Calculated properties

According to r2SCAN+rVV10, an O atom (bonded to N of the surface) of reacted O2 (split into O (on N) and O (on Si)) on amorphous Si2N2O with surface densities of 1.7 NH2, 3.4 OH and 3.4 NH per nm² (surface coverage 0.85 nm⁻²) (remark: one small patch, and a learned potential made the glass; the surface is metastable, as it has a lower form; other products may be lower) has a bond length O-N (to the surface) of 1.32 Å and a height above the adsorbate-free surface's top heavy atom of -2.6 Å.